Computed values

- clean GaAs(001) with the β2(2×4) reconstruction, reaction Sb(CH3)3(g) → Sb(CH3)2* + CH3* (dissociative adsorption; Sb(CH3)2 goes to the As atom and CH3 to the Ga atom) at a threefold atom at the trench's edge and the dimer atom that it bears (bare Ga and bare As), surface cell area 2.55 nm²: RPBE//r2SCAN+rVV10 (remark: r2SCAN+rVV10 missed its lab check on barriers; a higher saddle may lie on the way; a lower path may exist) activation barrier (from the adsorbed state) 1.75 eV, transition-state energy (relative to the separated reactants) 1.54 eV, reverse barrier 1.84 eV
- HfS2:As (space group P-3m1) with As substituting 2.08% of S, [As_S] = 6.2×10²⁰ cm⁻³, neutral dopants periodically arranged in the layered bulk, cell fixed to the undoped r2SCAN+rVV10 one, spin-orbit interaction omitted: LAK on r2SCAN+rVV10 geometries (remark: not checked against measurements) shift of the conduction band edge on doping (aligned at the host's cores) 0.017 eV, spectral weight kept by the conduction band edge 99 %, share of the conduction band edge on As 0.3 %, spin splitting of the conduction band edge (minority minus majority) 0.010 eV
- monoclinic HfO2, titanium-zirconium pair (TiHf–ZrHf), charge -1, spin 1/2, about C1 symmetry, nucleus: Hf with 7 O at 2.05 to 2.25 Å, 3.41 Å from the atom with the most spin: DD-PBE0 on HSE06 geometries (remark: hardly checked against measurements for such a metal; the isotropic part lacks core polarization) isotropic ¹⁷⁷Hf hyperfine coupling a 7.50 MHz, axial ¹⁷⁷Hf hyperfine coupling b (A∥ = a + 2b) 0.18 MHz
- Ir(CH2CHCH2)3 on Ir(111) with 1.9 preadsorbed CH2CHCH2 per nm², 1.61 nm² surface supercell: rev-vdW-DF2 (remark: this method missed its lab check on clean surfaces; it binds differently on the clean surface) change in adsorption energy from the clean surface (positive if weaker) 0.30 eV